First-principles data

Formula, Case, Method, Remark, Result
O vacancy near the SiO₂/Si(001) interface (model 3), "4.2 Å into the a-SiO₂ layer from interface 1, bonded to 2 Si, E_F at E_V(Si), reference: O₂ molecules", HISS, one site in one model; not checked against measurements, formation energy (charge +2) 8.84 eV; formation energy (charge +1) 8.38 eV; formation energy (charge 0) 5.80 eV
CH2OH adsorbed on Ru(0001) precovered with 0.6 cymene per nm², "1.59 nm² cell, cymene: p-cymene", RPBE//rev-vdW-DF2, the same calculation in rev-vdW-DF2 missed its lab check on clean surfaces, "formation energy (against CH4(g), H2O(g) and H2(g)) 1.79 eV"
adsorbed hydrogen atom on an iridium (211) surface already bearing 1.6 acetylacetonate groups per square nanometer, "1.82 nm² cell, acac: acetylacetonate", r2SCAN+rVV10//rev-vdW-DF2, the same calculation in rev-vdW-DF2 missed its lab check on clean surfaces; the layer has a lower arrangement that the search missed; the search may have missed a lower arrangement of the layer, formation energy (against H2(g)) -0.88 eV
one Cl atom replacing one O atom in amorphous Ga-Zn oxide (Ga:Zn atomic ratio 5:1), "O site originally coordinated by two Ga (1.81, 1.92 Å) and one Zn (2.02 Å), Fermi level at the CBM, referenced to ½Cl₂ and ½O₂", HISS, a learned potential made the glass; not checked against measurements; one site in one model, formation energy (charge +1) 3.06 eV
AlH(CH₃)* on Al/Ir-terminated IrAl(110) precovered with 7.8 CH₃/nm², in-plane cell area 1.02 nm², RPBE//rev-vdW-DF2, "the same calculation in rev-vdW-DF2 missed its lab check on clean surfaces; the surface itself rearranges; the layer rearranges into a higher form than its reference, and a lower one may exist", formation energy (against Al(s) and CH4(g)) 0.96 eV
TaBr adsorbed on aluminum-terminated Al₃Ta(110) after deposition of 6.5 at./nm² of aluminum, in-plane cell area 1.4 nm², rev-vdW-DF2, this method missed its lab check on clean surfaces, "formation energy (against Ta(s), HBr(g) and H2(g)) -0.80 eV; change in adsorption energy from the clean surface (positive if weaker) -0.56 eV"
SiH₃SiH₂ adsorbed on Mo(321) already carrying 5.4 Si adatoms per square nanometre, in-plane cell area 1.11 nm², rev-vdW-DF2, this method missed its lab check on clean surfaces; a bond is so stretched that an adsorbate may be little more than its pieces, formation energy (against SiH4(g) and H2(g)) -2.92 eV
"SiHI₂ adsorbed on CsCl-type RuSi(110), Ru/Si termination, Si precoverage 14.4 nm⁻²", in-plane cell area 0.97 nm², RPBE//rev-vdW-DF2, the same calculation in rev-vdW-DF2 missed its lab check on clean surfaces, "formation energy (against HI(g), SiH4(g) and H2(g)) -1.35 eV; change in adsorption energy from the clean surface (positive if weaker) 0.81 eV"